According to DFT-r2SCAN, FePt3Sc4 (space group P4/mmm) has a TC of 715 K, a T_ord (mean field) of 974 K, an asymptotic Curie temperature of 974 K and a bandwidth of the spin-wave dispersion of 575 meV.

According to DFT-r2SCAN, Fe2O9PdSr3 (space group P-3m1) has a TC of 354 K, a T_ord (mean field) of 782 K and an asymptotic Curie temperature of 782 K.

According to DFT-r2SCAN, Fe6O7F5 (space group C2) has a TC of 362 K and a T_ord (mean field) of 821 K.

At the DFT-r2SCAN level, HfMn5V4 (space group P4/mmm) (remark: may be wrong, to judge by measurements) shows a TC of 2660 K, a T_ord (mean field) of 3710 K, an asymptotic Curie temperature of -5960 K, a bandwidth of the spin-wave dispersion of 872 meV, a magnon stiffness of 5600 meV Å² and an exchange constant A of 55 pJ/m.

At the DFT-r2SCAN level, Y2Ni9Ga (space group Cmmm) shows a TC of 152 K, a T_ord (mean field) of 212 K and an asymptotic Curie temperature of 211 K.

At the DFT-r2SCAN level, Cl8H2NaTc (space group C2/m) shows a TC of 79 K, a bandwidth of the spin-wave dispersion of 92 meV, a magnon stiffness of 71 meV Å² and an exchange constant A of 0.21 pJ/m.

At the DFT-r2SCAN level, Cr3V (space group Cmcm) (remark: may be wrong, to judge by measurements) shows a TC of 2600 K, a T_ord (mean field) of 3660 K, an asymptotic Curie temperature of -6170 K, a bandwidth of the spin-wave dispersion of 850 meV, a magnon stiffness of 11200 meV Å² and an exchange constant A of 49 pJ/m.

At the DFT-r2SCAN level, AgFeSb6 (space group C2/m) shows a TC of 50 K, a T_ord (mean field) of 64 K, an asymptotic Curie temperature of 64 K and a bandwidth of the spin-wave dispersion of 74 meV.

According to DFT-r2SCAN, CoIr4Ru4 (space group I4/mmm) has a TC of 210 K, a T_ord (mean field) of 244 K, an asymptotic Curie temperature of 244 K and a bandwidth of the spin-wave dispersion of 151 meV.

According to DFT-r2SCAN, MoRhV2 (space group P4/mmm) has a TC of 70 K, a T_ord (mean field) of 89 K and an asymptotic Curie temperature of 89 K.

At the DFT-r2SCAN level, Br6IrK2 (space group Fm-3m) shows a TC of 143 K, a T_ord (mean field) of 191 K and an asymptotic Curie temperature of 191 K.

At the DFT-r2SCAN level, BiNb4Se8 (space group Imm2) shows a TC of 9.0 K, a T_ord (mean field) of 15 K, an asymptotic Curie temperature of 15 K and a bandwidth of the spin-wave dispersion of 44 meV.

At the r2SCAN+U level, Ba2CrO6Y (space group Fm-3m) shows a TC of 66 K, a T_ord (mean field) of 86 K, an asymptotic Curie temperature of 86 K, a bandwidth of the spin-wave dispersion of 63 meV, a magnon stiffness of 231 meV Å² and an exchange constant A of 0.67 pJ/m.

According to DFT-r2SCAN, Cr2PdRh9 (space group P4/mmm) has a TC of 665 K, a T_ord (mean field) of 841 K, an asymptotic Curie temperature of 841 K and a bandwidth of the spin-wave dispersion of 273 meV.

According to DFT-r2SCAN, MnCr2IrO8 (space group Cmmm) has a TC of 260 K, a T_ord (mean field) of 418 K, an asymptotic Curie temperature of 235 K, a bandwidth of the spin-wave dispersion of 263 meV, a magnon stiffness of 232 meV Å² and an exchange constant A of 4.7 pJ/m.

According to r2SCAN+U, Ca3Cu3(AsO4)4 (space group P21/c) has a TC of 1.4 K.